Within HISS, BaMgAg2Al (space group I-4m2) is found to have a calculated energy gap of 0.0 eV.
Mg2PtSi2 (space group P4/mbm) was studied in PET-OMAD-S (machine-learned potential) (remark: without LO-TO splitting), where its ω_max(Γ) equals 445 cm⁻¹.